amorphous In2O3, O atom (bonded to 4 In; 2.56 Å from the defect) at interstitial H (charge -1; as H on metal; nearest metals In at 2.0 Å, In at 2.1 Å, In at 2.4 Å, In at 2.8 Å and In at 3.3 Å)
functional: r2SCAN meta-GGA
remark: not checked against measurements; a learned potential made the glass; usually not the lowest form at this charge; without the cell's charged background, about 0.2 eV higher per unit of positive charge; with the core hole its sign may differ
initial-state ΔBE(O 1s) vs. the O mean in the defect-free film: -0.03 eV
initial-state chemical shift of the O 1s XPS binding energy from the same atom's defect-free value: -0.25 eV

amorphous In-Ga-Zn oxide (In:Ga:Zn = 3:1:2), O atom (bonded to 2 In and 1 Ga; 2.61 Å from the defect) at an O vacancy (charge 0; the missing O was bonded to 3 In and 1 Ga; nearest metals In at 1.9 Å, In at 2.1 Å, In at 2.3 Å, Ga at 2.9 Å and Zn at 3.3 Å)
functional: r2SCAN meta-GGA
remark: not checked against measurements; a learned potential made the glass; with the core hole its sign may differ
initial-state ΔBE(O 1s) vs. the O mean in the defect-free film: 0.12 eV
initial-state chemical shift of the O 1s XPS binding energy from the same atom's defect-free value: 0.15 eV

amorphous oxide with a metal composition of In:Ga:Zn = 1:3:6, O atom (bonded to 2 Ga and 1 Zn; 2.40 Å from the defect) at an O vacancy holding one H (charge +1; as H on metal; the missing O was bonded to 1 Ga and 3 Zn; nearest metals Ga at 1.7 Å, Zn at 2.0 Å, Zn at 2.1 Å, Zn at 2.6 Å and Zn at 3.4 Å)
functional: r2SCAN meta-GGA
remark: not checked against measurements; a learned potential made the glass; without the cell's charged background, about 0.2 eV higher per unit of positive charge; with the core hole its sign may differ
initial-state ΔBE(O 1s) vs. the O mean in the defect-free film: -0.21 eV
initial-state chemical shift of the O 1s XPS binding energy from the same atom's defect-free value: -0.02 eV

amorphous oxide with a metal composition of In:Ga:Zn = 2:1:3, O atom (bonded to 2 In, 1 Ga and 1 Zn; 2.45 Å from the defect) at an O vacancy holding one H (charge -1; as H on metal; the missing O was bonded to 2 In, 1 Ga and 1 Zn; nearest metals In at 1.8 Å, In at 2.2 Å, Ga at 2.4 Å, Zn at 2.8 Å and Zn at 3.4 Å)
functional: r2SCAN meta-GGA
remark: not checked against measurements; a learned potential made the glass; it may ionize in a larger cell; metals trap two of the electrons, and in HSE06 such forms are almost never as stable as charge +1; includes a lasting rearrangement of the glass; without the cell's charged background, about 0.2 eV higher per unit of positive charge; with the core hole its sign may differ
initial-state ΔBE(O 1s) vs. the O mean in the defect-free film: -0.27 eV
initial-state chemical shift of the O 1s XPS binding energy from the same atom's defect-free value: -0.24 eV

amorphous oxide with a metal composition of In:Ga:Zn = 1:3:2, O atom (bonded to 2 Ga and 1 Zn; 3.67 Å from the defect) at interstitial H (charge -1; as a hydroxyl; nearest metals Zn at 2.6 Å, Zn at 2.7 Å, Ga at 2.7 Å, In at 2.8 Å and Ga at 2.9 Å)
functional: r2SCAN meta-GGA
remark: not checked against measurements; a learned potential made the glass; metals trap two of the electrons, and in HSE06 such forms are almost never as stable as charge +1; without the cell's charged background, about 0.2 eV higher per unit of positive charge; with the core hole its sign may differ
initial-state ΔBE(O 1s) vs. the O mean in the defect-free film: 0.02 eV
initial-state chemical shift of the O 1s XPS binding energy from the same atom's defect-free value: 0.06 eV

amorphous In-Zn oxide (In:Zn = 1:5), O atom (bonded to 2 In and 2 Zn; to 2 In and 1 Zn without the defect; 3.79 Å from the defect) at an O vacancy with one H 4.0 Å away (charge -1; as H on metal; the missing O was bonded to 4 Zn; the metals nearest to the vacant site are In at 1.9 Å, Zn at 2.0 Å, Zn at 2.0 Å, Zn at 2.0 Å and In at 3.2 Å)
functional: r2SCAN meta-GGA
remark: not checked against measurements; a learned potential made the glass; it may ionize in a larger cell; metals trap two of the electrons, and in HSE06 such forms are almost never as stable as charge +1; without the cell's charged background, about 0.2 eV higher per unit of positive charge; with the core hole its sign may differ
initial-state ΔBE(O 1s) vs. the O mean in the defect-free film: -0.31 eV
initial-state chemical shift of the O 1s XPS binding energy from the same atom's defect-free value: -0.03 eV

amorphous oxide with a metal composition of In:Ga:Zn = 1:2:1, O atom (bonded to 2 Ga and 1 Zn; 3.01 Å from the defect) at interstitial H (charge -1; as a hydroxyl; nearest metals Zn at 2.2 Å, Ga at 2.2 Å, In at 2.7 Å, Zn at 2.8 Å and Ga at 3.1 Å)
functional: r2SCAN meta-GGA
remark: not checked against measurements; a learned potential made the glass; metals trap two of the electrons, and in HSE06 such forms are almost never as stable as charge +1; without the cell's charged background, about 0.2 eV higher per unit of positive charge; with the core hole its sign may differ
initial-state ΔBE(O 1s) vs. the O mean in the defect-free film: 0.25 eV
initial-state chemical shift of the O 1s XPS binding energy from the same atom's defect-free value: -0.08 eV

amorphous oxide with a metal composition of In:Ga:Zn = 2:3:1, O atom (bonded to 1 In and 2 Ga; 2.52 Å from the defect) at interstitial H (charge +1; as a hydroxyl; nearest metals Ga at 2.6 Å, Ga at 2.6 Å, In at 2.7 Å, Zn at 2.8 Å and Ga at 2.8 Å)
functional: r2SCAN meta-GGA
remark: not checked against measurements; a learned potential made the glass; includes a lasting rearrangement of the glass; without the cell's charged background, about 0.2 eV higher per unit of positive charge; with the core hole its sign may differ
initial-state ΔBE(O 1s) vs. the O mean in the defect-free film: -0.25 eV
initial-state chemical shift of the O 1s XPS binding energy from the same atom's defect-free value: 0.16 eV

amorphous oxide with a metal composition of In:Ga:Zn = 1:1:2, O atom (bonded to 2 Ga and 2 Zn; to 2 Ga and 1 Zn without the defect; 3.01 Å from the defect) at an O vacancy (charge 0; the missing O was bonded to 2 In and 1 Ga; nearest metals Ga at 1.5 Å, In at 1.7 Å, In at 2.2 Å, Ga at 3.3 Å and Ga at 3.5 Å)
functional: r2SCAN meta-GGA
remark: not checked against measurements; a learned potential made the glass; with the core hole its sign may differ
initial-state ΔBE(O 1s) vs. the O mean in the defect-free film: -0.16 eV
initial-state chemical shift of the O 1s XPS binding energy from the same atom's defect-free value: -0.24 eV

amorphous oxide with a metal composition of In:Ga:Zn = 3:2:1, O atom (bonded to 4 In; 3.20 Å from the defect) at an O vacancy (charge +2; the missing O was bonded to 4 In; nearest metals In at 2.3 Å, In at 2.5 Å, In at 2.6 Å, In at 2.9 Å and In at 3.2 Å)
functional: r2SCAN meta-GGA
remark: not checked against measurements; a learned potential made the glass; without the cell's charged background, about 0.2 eV higher per unit of positive charge; with the core hole its sign may differ
initial-state ΔBE(O 1s) vs. the O mean in the defect-free film: -0.04 eV
initial-state chemical shift of the O 1s XPS binding energy from the same atom's defect-free value: -0.04 eV

amorphous oxide with a metal composition of In:Ga:Zn = 3:1:1, O atom (bonded to 3 In; to 4 In without the defect; 3.92 Å from the defect) at an O vacancy with one H 2.7 Å away (charge -1; as H on metal; the missing O was bonded to 2 In and 1 Ga; the metals nearest to the vacant site are In at 1.5 Å, Ga at 1.7 Å, In at 2.9 Å, Zn at 3.2 Å and In at 3.3 Å)
functional: r2SCAN meta-GGA
remark: not checked against measurements; a learned potential made the glass; metals trap two of the electrons, and in HSE06 such forms are almost never as stable as charge +1; includes a lasting rearrangement of the glass; without the cell's charged background, about 0.2 eV higher per unit of positive charge; with the core hole its sign may differ
initial-state ΔBE(O 1s) vs. the O mean in the defect-free film: -0.16 eV
initial-state chemical shift of the O 1s XPS binding energy from the same atom's defect-free value: -0.57 eV

amorphous oxide with a metal composition of In:Ga:Zn = 4:1:1, O atom (bonded to 2 In and 1 Ga; 2.92 Å from the defect) at an O vacancy with one H 4.1 Å away (charge -1; as H on metal; the missing O was bonded to 3 In and 1 Ga; the metals nearest to the vacant site are In at 1.6 Å, In at 1.7 Å, In at 2.5 Å, In at 3.3 Å and In at 3.4 Å)
functional: r2SCAN meta-GGA
remark: not checked against measurements; a learned potential made the glass; it may ionize in a larger cell; metals trap two of the electrons, and in HSE06 such forms are almost never as stable as charge +1; without the cell's charged background, about 0.2 eV higher per unit of positive charge; with the core hole its sign may differ
initial-state ΔBE(O 1s) vs. the O mean in the defect-free film: 0.20 eV
initial-state chemical shift of the O 1s XPS binding energy from the same atom's defect-free value: 0.10 eV

a-In-Zn-O (cation ratio In:Zn = 1:2), O atom (bonded to 3 In and 1 Zn; to 2 In and 2 Zn without the defect; 3.67 Å from the defect) at interstitial H (charge -1; as a hydroxyl; nearest metals Zn at 2.4 Å, Zn at 2.5 Å, Zn at 2.5 Å, Zn at 2.5 Å and In at 3.1 Å)
functional: r2SCAN meta-GGA
remark: not checked against measurements; a learned potential made the glass; it may ionize in a larger cell; metals trap two of the electrons, and in HSE06 such forms are almost never as stable as charge +1; includes a lasting rearrangement of the glass; without the cell's charged background, about 0.2 eV higher per unit of positive charge; with the core hole its sign may differ
initial-state ΔBE(O 1s) vs. the O mean in the defect-free film: -0.19 eV
initial-state chemical shift of the O 1s XPS binding energy from the same atom's defect-free value: -0.23 eV

a-Ga-Zn-O (cation ratio Ga:Zn = 2:1), O atom (bonded to 2 Ga and 1 Zn; 2.78 Å from the defect) at an O vacancy holding two H (charge 0; as two H on metals; the missing O was bonded to 2 Ga and 1 Zn; nearest metals Ga at 2.0 Å, Zn at 2.0 Å, Ga at 2.3 Å, Ga at 3.2 Å and Ga at 3.2 Å)
functional: r2SCAN meta-GGA
remark: not checked against measurements; a learned potential made the glass; with the core hole its sign may differ
initial-state ΔBE(O 1s) vs. the O mean in the defect-free film: -0.22 eV
initial-state chemical shift of the O 1s XPS binding energy from the same atom's defect-free value: -0.05 eV

a-Ga-Zn-O (cation ratio Ga:Zn = 5:1), O atom (bonded to 3 Ga; 3.08 Å from the defect) at an O vacancy (charge 0; the missing O was bonded to 3 Ga; nearest metals Ga at 1.2 Å, Ga at 1.7 Å, Ga at 2.6 Å, Ga at 3.1 Å and Ga at 3.1 Å)
functional: r2SCAN meta-GGA
remark: not checked against measurements; a learned potential made the glass; includes a lasting rearrangement of the glass; with the core hole its sign may differ
initial-state ΔBE(O 1s) vs. the O mean in the defect-free film: 0.00 eV
initial-state chemical shift of the O 1s XPS binding energy from the same atom's defect-free value: -0.03 eV

a-In-Zn-O (cation ratio In:Zn = 2:1), O atom (bonded to 4 Zn; 2.98 Å from the defect) at an O vacancy with one H 4.4 Å away (charge -1; as H on metal; the missing O was bonded to 2 In and 2 Zn; the metals nearest to the vacant site are In at 1.8 Å, In at 2.0 Å, Zn at 2.2 Å, Zn at 3.2 Å and In at 3.5 Å)
functional: r2SCAN meta-GGA
remark: not checked against measurements; a learned potential made the glass; the structure isn't a minimum in HSE06; it may ionize in a larger cell; metals trap two of the electrons, and in HSE06 such forms are almost never as stable as charge +1; without the cell's charged background, about 0.2 eV higher per unit of positive charge; with the core hole its sign may differ
initial-state ΔBE(O 1s) vs. the O mean in the defect-free film: 0.33 eV
initial-state chemical shift of the O 1s XPS binding energy from the same atom's defect-free value: 0.38 eV

a-In-Ga-O (cation ratio In:Ga = 1:1), O atom (neighbours Ga at 1.88 Å (which has 4 O), Ga at 1.91 Å (4 O), In at 2.18 Å (5 O), In at 2.26 Å (5 O)), quenched, defect-free, sample ID 8
functional: r2SCAN meta-GGA
remark: not checked against measurements; a learned potential made the glass
initial-state ΔBE(O 1s) vs. the O mean in the defect-free film: 0.84 eV

low-density a-InGaZnO$_4$ (ρ = 4.75 g/cm³), O atom (bonded to 3 In and 1 Ga; 3.66 Å from the defect) at two interstitial H from a split H2 (charge 0; as one H on metal and a hydroxyl; the metals nearest to either H are Zn at 1.9 Å, In at 1.9 Å, Ga at 2.4 Å, In at 2.5 Å and Zn at 3.2 Å)
functional: r2SCAN meta-GGA
remark: not checked against measurements; a learned potential made the glass; with the core hole its sign may differ
initial-state ΔBE(O 1s) vs. the O mean in the defect-free film: -0.17 eV
initial-state chemical shift of the O 1s XPS binding energy from the same atom's defect-free value: 0.17 eV

a-In-Zn-O (cation ratio In:Zn = 1:1), O atom (bonded to 3 In and 1 Zn; 3.00 Å from the defect) at an O vacancy (charge +2; the missing O was bonded to 2 In and 2 Zn; nearest metals Zn at 2.1 Å, In at 2.3 Å, Zn at 2.5 Å, In at 3.0 Å and In at 3.6 Å)
functional: r2SCAN meta-GGA
remark: not checked against measurements; a learned potential made the glass; includes a lasting rearrangement of the glass; without the cell's charged background, about 0.2 eV higher per unit of positive charge; with the core hole its sign may differ
initial-state ΔBE(O 1s) vs. the O mean in the defect-free film: 0.23 eV
initial-state chemical shift of the O 1s XPS binding energy from the same atom's defect-free value: -0.11 eV

a-In-Ga-O (cation ratio In:Ga = 1:2), O atom (bonded to 1 In and 2 Ga; to 1 In and 3 Ga without the defect; 2.11 Å from the defect) at an O vacancy (charge 0; the missing O was bonded to 3 Ga; nearest metals Ga at 1.6 Å, Ga at 2.0 Å, Ga at 2.1 Å, In at 3.3 Å and Ga at 3.4 Å)
functional: r2SCAN meta-GGA
remark: not checked against measurements; a learned potential made the glass; includes a lasting rearrangement of the glass; with the core hole its sign may differ
initial-state ΔBE(O 1s) vs. the O mean in the defect-free film: 0.65 eV
initial-state chemical shift of the O 1s XPS binding energy from the same atom's defect-free value: 0.48 eV

amorphous oxide with a metal composition of In:Ga:Zn = 1:1:4, O atom (bonded to 1 Ga and 3 Zn; 3.68 Å from the defect) at an O vacancy (charge 0; the missing O was bonded to 3 Zn; nearest metals Zn at 1.6 Å, Zn at 1.7 Å, Zn at 2.1 Å, Zn at 3.0 Å and Zn at 3.0 Å)
functional: r2SCAN meta-GGA
remark: not checked against measurements; a learned potential made the glass; with the core hole its sign may differ
initial-state ΔBE(O 1s) vs. the O mean in the defect-free film: 0.15 eV
initial-state chemical shift of the O 1s XPS binding energy from the same atom's defect-free value: 0.01 eV

a-Ga-Zn-O (cation ratio Ga:Zn = 1:2), O atom (bonded to 2 Ga and 1 Zn; to 3 Ga and 1 Zn without the defect; 1.68 Å from the defect) at interstitial H (charge -1; as a hydroxyl; nearest metals Zn at 2.5 Å, Ga at 2.5 Å, Zn at 2.6 Å, Ga at 2.7 Å and Zn at 2.8 Å)
functional: r2SCAN meta-GGA
remark: not checked against measurements; a learned potential made the glass; it may ionize in a larger cell; metals trap two of the electrons, and in HSE06 such forms are almost never as stable as charge +1; without the cell's charged background, about 0.2 eV higher per unit of positive charge; with the core hole its sign may differ
initial-state ΔBE(O 1s) vs. the O mean in the defect-free film: 0.11 eV
initial-state chemical shift of the O 1s XPS binding energy from the same atom's defect-free value: -0.68 eV

amorphous In-Ga oxide (In:Ga = 1:5), O atom (bonded to 3 Ga; 3.82 Å from the defect) at interstitial H (charge -1; as H on metal; nearest metals Ga at 1.9 Å, In at 1.9 Å, Ga at 3.0 Å, Ga at 3.2 Å and Ga at 3.5 Å)
functional: r2SCAN meta-GGA
remark: not checked against measurements; a learned potential made the glass; usually not the lowest form at this charge; without the cell's charged background, about 0.2 eV higher per unit of positive charge; with the core hole its sign may differ
initial-state ΔBE(O 1s) vs. the O mean in the defect-free film: 0.16 eV
initial-state chemical shift of the O 1s XPS binding energy from the same atom's defect-free value: 0.00 eV

a-In-Ga-O (cation ratio In:Ga = 2:1), O atom (bonded to 2 In and 1 Ga; 2.96 Å from the defect) at an O vacancy holding one H (charge -1; as H on metal; the missing O was bonded to 2 In and 1 Ga; nearest metals Ga at 1.6 Å, In at 1.9 Å, In at 2.4 Å, In at 3.1 Å and Ga at 3.1 Å)
functional: r2SCAN meta-GGA
remark: not checked against measurements; a learned potential made the glass; metals trap two of the electrons, and in HSE06 such forms are almost never as stable as charge +1; without the cell's charged background, about 0.2 eV higher per unit of positive charge; with the core hole its sign may differ
initial-state ΔBE(O 1s) vs. the O mean in the defect-free film: 0.03 eV
initial-state chemical shift of the O 1s XPS binding energy from the same atom's defect-free value: -0.01 eV

a-Ga-Zn-O (cation ratio Ga:Zn = 1:1), O atom (bonded to 2 Ga and 1 Zn; 3.77 Å from the defect) at interstitial H (charge -1; as a hydroxyl; nearest metals Ga at 2.5 Å, Zn at 2.6 Å, Zn at 2.7 Å, Ga at 2.7 Å and Ga at 3.6 Å)
functional: r2SCAN meta-GGA
remark: not checked against measurements; a learned potential made the glass; metals trap two of the electrons; includes a lasting rearrangement of the glass; without the cell's charged background, about 0.2 eV higher per unit of positive charge; with the core hole its sign may differ
initial-state ΔBE(O 1s) vs. the O mean in the defect-free film: 0.25 eV
initial-state chemical shift of the O 1s XPS binding energy from the same atom's defect-free value: 0.04 eV

amorphous oxide with a metal composition of In:Ga:Zn = 2:1:1, O atom (neighbours Ga at 2.03 Å (which has 5 O), In at 2.11 Å (5 O), In at 2.14 Å (5 O), In at 2.24 Å (4 O); 2.49 Å from the defect) at an O vacancy holding one H (charge +1; as H on metal; the missing O was bonded to 3 In; nearest metals In at 1.9 Å, In at 2.1 Å, In at 2.3 Å, In at 3.1 Å and Ga at 3.3 Å)
functional: r2SCAN meta-GGA
remark: not checked against measurements; a learned potential made the glass; without the cell's charged background, about 0.2 eV higher per unit of positive charge; with the core hole its sign may differ
initial-state ΔBE(O 1s) vs. the O mean in the defect-free film: 0.42 eV
initial-state chemical shift of the O 1s XPS binding energy from the same atom's defect-free value: 0.73 eV

amorphous oxide with a metal composition of In:Ga:Zn = 5:1:3, O atom (bonded to 3 In and 1 Zn; 2.77 Å from the defect) at two interstitial H from a split H2 (charge 0; as one H on metal and a hydroxyl; the metals nearest to either H are Zn at 1.7 Å, Zn at 2.0 Å, In at 2.5 Å, In at 2.6 Å and In at 2.6 Å)
functional: r2SCAN meta-GGA
remark: not checked against measurements; a learned potential made the glass; with the core hole its sign may differ
initial-state ΔBE(O 1s) vs. the O mean in the defect-free film: 0.21 eV
initial-state chemical shift of the O 1s XPS binding energy from the same atom's defect-free value: -0.08 eV

amorphous oxide with a metal composition of In:Ga:Zn = 1:4:1, O atom (neighbours Ga at 1.91 Å (which has 4 O), Ga at 1.92 Å (5 O), Ga at 2.02 Å (5 O), Zn at 2.04 Å (3 O); 2.34 Å from the defect) at an O vacancy holding two H (charge 0; as two H on metals; the missing O was bonded to 1 In, 1 Ga and 2 Zn; nearest metals Zn at 1.9 Å, Zn at 2.0 Å, In at 2.2 Å, Ga at 2.3 Å and Ga at 3.6 Å)
functional: r2SCAN meta-GGA
remark: not checked against measurements; a learned potential made the glass; includes a lasting rearrangement of the glass; with the core hole its sign may differ
initial-state ΔBE(O 1s) vs. the O mean in the defect-free film: 0.95 eV
initial-state chemical shift of the O 1s XPS binding energy from the same atom's defect-free value: 0.55 eV

a-In-Zn-O (cation ratio In:Zn = 5:1), O atom (bonded to 3 In; to 4 In without the defect; 3.87 Å from the defect) at interstitial H (charge +1; as a hydroxyl; nearest metals Zn at 2.4 Å, In at 2.7 Å, In at 2.8 Å, In at 3.0 Å and In at 3.5 Å)
functional: r2SCAN meta-GGA
remark: not checked against measurements; a learned potential made the glass; without the cell's charged background, about 0.2 eV higher per unit of positive charge; with the core hole its sign may differ
initial-state ΔBE(O 1s) vs. the O mean in the defect-free film: -0.42 eV
initial-state chemical shift of the O 1s XPS binding energy from the same atom's defect-free value: -0.12 eV

a-In-Zn-O (cation ratio In:Zn = 1:3), O atom (bonded to 2 In and 2 Zn; 3.83 Å from the defect) at an O vacancy (charge +2; the missing O was bonded to 4 Zn; nearest metals Zn at 1.9 Å, Zn at 2.1 Å, Zn at 2.4 Å, Zn at 2.9 Å and Zn at 2.9 Å)
functional: r2SCAN meta-GGA
remark: not checked against measurements; a learned potential made the glass; without the cell's charged background, about 0.2 eV higher per unit of positive charge; with the core hole its sign may differ
initial-state ΔBE(O 1s) vs. the O mean in the defect-free film: 0.14 eV
initial-state chemical shift of the O 1s XPS binding energy from the same atom's defect-free value: 0.09 eV

amorphous In-Ga-Zn oxide (In:Ga:Zn = 2:1:2), O atom (bonded to 1 Ga and 2 Zn; 2.95 Å from the defect) at two interstitial H from a split H2 (charge 0; as one H on metal and a hydroxyl; the metals nearest to either H are In at 1.9 Å, Zn at 2.4 Å, Zn at 2.4 Å, Zn at 2.5 Å and Zn at 2.5 Å)
functional: r2SCAN meta-GGA
remark: not checked against measurements; a learned potential made the glass; with the core hole its sign may differ
initial-state ΔBE(O 1s) vs. the O mean in the defect-free film: -0.27 eV
initial-state chemical shift of the O 1s XPS binding energy from the same atom's defect-free value: 0.04 eV

amorphous Ga2O3, O atom (bonded to 3 Ga; 3.28 Å from the defect) at an O vacancy (charge 0; the missing O was bonded to 3 Ga; nearest metals Ga at 1.4 Å, Ga at 1.8 Å, Ga at 2.2 Å, Ga at 2.8 Å and Ga at 3.0 Å)
functional: r2SCAN meta-GGA
remark: not checked against measurements; a learned potential made the glass; with the core hole its sign may differ
initial-state ΔBE(O 1s) vs. the O mean in the defect-free film: 0.51 eV
initial-state chemical shift of the O 1s XPS binding energy from the same atom's defect-free value: 0.24 eV